Simulation summary

| Formula | Case | Method | Remark | ΔH_298K for the reaction [eV] |
|---|---|---|---|---|
| reaction MoO2(acac)2(g) + 4 NH3(g) → Mo(s) + 4 HCN(g) + 6 CO(g) + 11 H2(g) | acac: acetylacetonate | ωB97M-V with measured sublimation enthalpies | this method missed its lab check | 13.43 |